Computed values

formula; symmetry; functional; result
O5Sc6; #12; r²SCAN; "r2SCAN superconducting gap anisotropy on the Fermi surface 29 %; coherence length ξ of the defect-free superconductor calculated with the r2SCAN functional 27 nm; London penetration depth λL in the clean limit 83 nm; twice the first moment of the Eliashberg function α²F(ω) in r2SCAN 740 meV²; Allen-Dynes logarithmic average frequency ωln calculated with the r2SCAN functional 26.5 meV"
spinel GeMg2O4; -; r²SCAN; magnetic moment 0.0 μB per atom